{"formula": "bare amorphous Al2O3", "case": "surface Al atom (bonded to 4 O, and to P of the adsorbate; 1.2 Å below the adsorbate-free surface's top heavy atom) beside intact adsorbed PH3, coverage 0.90 per nm²", "xc": "HSE06 ΔSCF on r²SCAN+rVV10 geometries", "remark": "its lab check passed, but had no case like this; one small patch, and a learned potential made the glass; its calibration, in a metal, may not carry over", "EB(Al 2p3/2) (adsorbate-free surface E_vac = 0, calibrated to one experimental line) [eV]": 80.19}